[r²SCAN+rVV10] pristine monoclinic ZrO2(-111), surface O atom (bonded to 2 Zr, and to Si of the adsorbate; 0.1 Å above the adsorbate-free surface's top heavy atom) beside reacted SiH4 (split into SiH3 (on O) and H (on Zr)), 0.75 nm⁻² coverage (remark: other products may be lower): distance from O to its nearest bonded Zr neighbour = 2.12 Å, maximum bond distance r_max(O–Zr) = 2.25 Å, d(O–Si_ads) = 1.65 Å